Computed values

Compound; Symmetry; System; Theory; Remark; Result
schafarzikite-type MnSb₂O₄; -; -; r²SCAN; or more; m_h* along the heaviest direction 50 m_e
Zr₆P₂O; C2/m, No. 12; -; r²SCAN+rVV10; -; "maximum plasma frequency over all directions 3.22 eV; ħω_p,max − ħω_p,min 1.25 eV"
NaDyTi₂O₆; R3, No. 146; -; r²SCAN; -; mean atomic volume 11.2 Å³ per atom
Ca₂H₂Te₃; R3̄m, No. 166; -; r²SCAN+rVV10; -; net spin moment 0.00 μB per atom
La₂Ge₂Br; I4₁/amd, No. 141; -; r²SCAN+rVV10; -; net spin moment 0.00 μB per atom
AuZrTe₅; P2₁/m, No. 11; -; a learned potential, which relaxed it where DFT didn't; -; "MLFF-relaxed volume 30.28 Å³ per atom; formation energy after relaxation with a machine-learned potential only -0.424 eV per atom; E_hull (ML potential only, no DFT relaxation) 67 meV atom⁻¹"
mercury thiogallate (HgGa₂S₄); Fd3̄m, No. 227; -; r²SCAN; -; net spin moment 0.00 μB per atom
Zr2SnB2; P-6m2; -; a learned potential, Reuss's bound at 300 K, on a structure that the potential relaxed and DFT didn't; -; Reuss-averaged bulk modulus B_R at 300 K (ML potential) 158.8 GPa
anti-CdI2-type dititanium oxide; -; -; PBEsol; -; "lowest principal resistivity ρ_min at 300 K (phonon scattering only) 14.02 micro-ohm cm; electrical resistivity anisotropy ratio (max/min) 2.38; phonon-limited electrical resistivity at 77 K from the Ziman formula 1.48 micro-ohm cm; relative temperature coefficient of the electron-phonon resistivity, d(ln ρ)/dT, at 300 K 0.43 % per K; electron momentum relaxation time at 300 K (Drude model) 16.0 fs; plasma frequency (PBEsol) 3.65 eV"
YCuSe₂; P3m1, No. 156; -; r²SCAN; -; formation energy from the elements -1.42 eV per atom
TaWSi; P6̄2m, No. 189; -; PBE; -; mean atomic volume 15.5 Å³ per atom
BiInSe; R3̄m, No. 166; -; HSE06; -; calculated band gap E_g 0.00 eV
α-MnS; Fm-3m; -; HSE06+D3; -; net spin moment 0.00 μB per atom
LaAgO2; R-3m; -; r²SCAN; -; "crystal density 7.36 g/cm³; energy relative to competing phases 182 meV atom⁻¹; cohesive energy (E_coh) 5.33 eV per atom"
KPtSi; P4/nmm, No. 129; -; r²SCAN; -; formation energy from the elements -0.50 eV per atom
InMoS2; P-6m2; -; r²SCAN+rVV10; -; "maximum plasma frequency over all directions 6.05 eV; ħω_p,max − ħω_p,min 2.15 eV"
Na2Be2AsP; P4mm; -; r²SCAN; -; formation energy from the elements -0.53 eV per atom
CsPaO₃; Pm3̄m, No. 221; -; r²SCAN; -; "crystal density 7.87 g/cm³; energy relative to competing phases -133 meV atom⁻¹; cohesive energy (E_coh) 6.41 eV per atom"
CaZnIn; P63/mmc; -; r²SCAN, for the best-conducting or the mean polarisation; -; first plasmon energy E_p (best-conducting or mean polarisation) 11.62 eV
HfSe₂I₂; C2/m, No. 12; -; r²SCAN+rVV10; -; mean atomic volume 32.2 Å³ per atom
Ni₃Pd₃Ge₂As; P6̄2m, No. 189; pair: Ni Pd; PET-OMATPES, in a cluster expansion on structures that the potential relaxed and DFT didn't; or higher; T for full site disorder (MLIP-based CE) 4000 K
AuSe2Cl; Cmcm; -; r²SCAN+rVV10; -; formation energy from the elements -0.25 eV per atom
zirconium monochloride (ZrCl); P3̄m1, No. 164; -; r²SCAN+rVV10; -; "bandwidth of hyperbolic dispersion 0.11 eV; CIE 1976 a,b chroma 19; color coordinate L* 75; CIELAB red–green component -10; b* value 16; lowest plasma energy E_p over electric-field directions 0.15 eV"
AuInS2; R-3m; -; G0W0 from r²SCAN (with r²SCAN's spin-orbit coupling added); -; "calculated smallest direct gap from G0W0 with spin-orbit coupling 2.15 eV; calculated offset of the smallest direct gap above the band gap in G0W0 with SOC 0.09 eV"